{"formula": "NaAu3TiTe4", "sg": "P-43m, No. 215", "xc": "SevenNet-0 (machine-learned potential)", "formation energy per atom [eV per atom]": -0.47}
{"formula": "Ir7Pt", "sg": "Fmm2, No. 42", "case": "-3% [001] uniaxial strain", "xc": "GFN1-xTB (tight binding)", "elastic strain energy [meV/atom]": 12.54, "uniaxial stress σ (positive in tension) [GPa]": -9.197}
{"formula": "Ba2AgSbO6", "sg": "I4/m, No. 87", "case": "-1.2% [001] uniaxial strain", "xc": "HSE06", "elastic strain energy [meV/atom]": 0.582, "uniaxial stress σ (positive in tension) [GPa]": -1.043}
{"formula": "Rb2CuMnCl6", "sg": "P-3m1, No. 164", "xc": "r2SCAN", "remark": "doubtful", "magnetic moment per atom [μ_B/atom]": 0.55}
{"formula": "Hf3ZrS5Te3", "sg": "P3m1, No. 156", "case": "(0001) biaxial strain, ε = +1.6%", "xc": "r²SCAN+D3(BJ)", "V/N [Å3/atom]": 25.9}
{"formula": "Ta4SiC2P", "sg": "P-6m2, No. 187", "xc": "r2SCAN", "formation energy per atom [eV per atom]": -0.72}
{"formula": "RuCo2Ni2Si10", "sg": "R3m, No. 160", "case": "under 6 GPa", "xc": "PET-OMat-S (machine-learned potential)", "V/N [Å3/atom]": 13.0}
{"formula": "HfSnPtSe6", "sg": "P3m1, No. 156", "xc": "HSE06+D3(BJ)", "computed minimum direct band gap [eV]": 1.654}